Simulation summary

amorphous InGaZnO4 (cooled at 3 K/ps), In atom (with a share of the trapped electrons; neighbours O at 2.20, 2.22 and 2.24 Å; nearest metal Zn at 2.96 Å; 3.88 Å from the defect) at interstitial H (charge -1; as a hydroxyl; nearest metals Zn at 2.3 Å, Ga at 2.3 Å, In at 2.5 Å, Ga at 2.8 Å and In at 2.8 Å) | LAK on r²SCAN geometries (remark: such values missed their lab check, which had only other elements; a learned potential made the glass; it may ionize in a larger cell; metals trap two of the electrons, and in HSE06 such forms are almost never as stable as charge +1) | quadrupole coupling C_Q of ¹¹⁵In -296 MHz | field-gradient asymmetry η 0.79